At the r2SCAN+rVV10 level, Sr2NF in R-3m, no. 166 shows a net magnetic moment of 0.0 μB/atom.
At the DFT-r2SCAN level, Y3Rh2 in R-3 shows a net magnetic moment of 0.0 μB/atom.
According to DFT-r2SCAN, Sr2Na2NI3 in R-3m, no. 166 has a net magnetic moment of 0.0 μB/atom.
According to r2SCAN+U, NaNiInF6 in P321 (remark: the magnetic order is undecided) has a net magnetic moment of 0.1 μB/atom.